Computed values

α-quartz SiO2(0001) surface with 9.7 geminal silanols/nm², band of the rock of CH3 bonded to Si (mixed with the antisymmetric Si-C stretch of CH3 bonded to Si; the 2nd highest in wavenumber of 3 such; 2 modes per cell) at the reacting site after the step O-H* + SiMe3(NMe2) → O-SiMe3* + HNMe2, cell area 1.4 nm²
functional: r2SCAN+rVV10
remark: such values missed their lab check in r2SCAN+rVV10; the product may have lower forms
harmonic wavenumber of the band's lowest mode: 760 cm-1
harmonic wavenumber of the band's highest mode: 767 cm-1

β-Si3N4(0001) functionalized with NH2 at 6.0/nm² and NH at 6.0/nm², band of the umbrella of CH3 bonded to C (6 modes per cell) at the reacting site after the step N-H* + Mo(NtBu)2(NMe2)2 → N-Mo(NtBu)2(NMe2)* + HNMe2, cell area 1.5 nm²
functional: r2SCAN+rVV10
remark: such values missed their lab check in r2SCAN+rVV10; the product may have lower forms
harmonic wavenumber of the band's lowest mode: 1364 cm-1
harmonic wavenumber of the band's highest mode: 1402 cm-1
harmonic wavenumber (as seen by a field normal to the surface): 1376 cm-1
harmonic wavenumber (as seen by a field parallel to the surface): 1368 cm-1

(-111) facet of monoclinic HfO2 hydroxylated to 2.3 terminal and 2.3 bridging OH sites per nm², band of the bend of CH bonded to two C and Ru (the 6th highest in wavenumber of 6 such; 5 modes per cell) at the reacting site after the step O-H* + RuCp2 → O-Ru(C5H5)* + CpH, cell area 1.3 nm²
functional: r2SCAN+rVV10
remark: such values missed their lab check in r2SCAN+rVV10; the product may have lower forms
harmonic wavenumber of the band's lowest mode: 823 cm-1
harmonic wavenumber of the band's highest mode: 878 cm-1
harmonic wavenumber (as seen by a field normal to the surface): 859 cm-1
harmonic wavenumber (as seen by a field parallel to the surface): 843 cm-1

Si(100)-2×1 saturated with one NH2 and one H per dimer (NH2 groups aligned on one side of the row), band of the C-C stretch of CH3 bonded to C (mixed with the N-C stretch of CH2 bonded to C and N; the lower in wavenumber of 2 such; 2 modes per cell) at the reacting site after the step N-H* + Hf(NEtMe)4 → N-Hf(NEtMe)3* + HNEtMe, cell area 1.2 nm²
functional: r2SCAN+rVV10
remark: the product may have lower forms
harmonic wavenumber of the band's lowest mode: 881 cm-1
harmonic wavenumber of the band's highest mode: 891 cm-1

bare Ru(0001) surface, band of the bend of CH bonded to two C and N (mixed with the rock of CH3 bonded to C; the lower in wavenumber of 2 such; 2 modes per cell) at the reacting site after the step SiH3(NiPr2) → SiH3* + NiPr2*, cell area 1.0 nm²
functional: r2SCAN+rVV10
remark: such values missed their lab check in r2SCAN+rVV10; the product may have lower forms
harmonic wavenumber of the band's lowest mode: 1249 cm-1
harmonic wavenumber of the band's highest mode: 1255 cm-1